We ran HSE06+D3 on trigonal MgMoF8 [P-3] and found that its ΔE_f is -2.81 eV per atom.
We ran r²SCAN+U on triclinic Cu3HgMnSbO6 [P1] and found that its ΔE_f is -1.11 eV per atom.
We ran DFT (r2SCAN) on Li5Cd4Al2VS12 [P-4] and found that its ΔE_f is -1.14 eV per atom.
When Ga3Bi5 [C2/m] is calculated with r²SCAN+rVV10, the ΔE_f is 0.01 eV per atom.